INaO6Pd in P312, S_O defect, 5.56% S doping by HSE06 → cell parameter a 5.145 Å, c-axis length 5.371 Å, mean dopant–neighbour distance over the 2 closest atoms 2.291 Å, relative change in volume per atom 4.747 %
Heusler Ru2SnZr by HSEsol → density of states within about 0.4 eV of the Fermi energy 0.056 states/eV per atom
Hg2NiO6Te in R-3, V_O^{0} defect, 40-atom supercell by PBEsol+DMFT (remark: not the ground state) → maximum PM-phase persistent d-shell moment 1.884 μ_B, max. d-shell μ_inst 1.919 μ_B
(100)-oriented AsCsK2O4 surface in I-42m, 9.6 Å thin film by PBEsol → E_surf 0.3 J m⁻²
CdI6Sn2 in C2/m by r2SCAN+D3(BJ)-ATM → harmonic average of the effective mass of holes over crystal directions 0.739 m_0
hafnium molybdate in P-3m1, 2D sheet, 1L nanosheet by HSE06 (remark: doubtful: it includes the strain energy of another functional's geometry) → formation enthalpy -2.4 eV/atom
N7V3Zr4 in R3m by SOGGA11 → density of states within about 0.4 eV of the Fermi energy 0.577 states/eV per atom
Ga2In2Se3Te in Pm, 2D sheet, 3-layer slab by r2SCAN+D3(BJ) (remark: doubtful) → conduction band minimum below the vacuum level 4.8 eV
CoGaMo4S6Se2 in R3m by PET-OMat-S (machine-learned potential) → arithmetic mean of the Voigt and Reuss shear moduli 43.71 GPa, VRH Young's modulus 116.3 GPa, max. Γ phonon freq. (computed cell) 508.6 cm⁻¹, formation energy referenced to the F-43m phases of Mo4CoGaS8 and Mo4CoGaSe8 8.586 meV per atom, Poisson's ratio νH in the Hill approximation 0.330, longitudinal acoustic velocity (polycrystalline average) 5.529 km s⁻¹
AlNi3Si4Y2 in P-4m2, V_Si^{0} defect (site 1 of 3), 30-atom supercell by r²SCAN → density of states within about 0.4 eV of the Fermi energy 0.369 states/eV per atom
CaCu2O3 in Pmmn, Cl_O defect (4-fold site), 1 out of 24 by r²SCAN → density of states within about 0.4 eV of the Fermi energy 0.261 states/eV per atom
MnPdNiGa in I-4m2, (100) surface, 3.8 Å film by MGGAC → density of states within about 0.2 eV of the Fermi energy 0.507 states/eV per atom, maximum spin magnetic moment on a single atom 4.325 μ_B